First-principles data

polar Pca2₁ HfO2 with cation-site fractions of 3.12% Lu and 3.12% Ta, stress-free, one quasi-random Hf30LuTaO64 cell
functional: DFT-LDA
remark: not checked against measurements
Hill bulk modulus: 236 GPa
Hill shear modulus: 119 GPa